First-principles data

Within r2SCAN+rVV10, PH3 adsorbed on α-quartz SiO2(0001) with 9.7 geminal silanols per nm² (coverage 0.70 per nm², intact) (remark: this method missed its lab check) is found to have an adsorption energy (negative if bound) of -0.25 eV.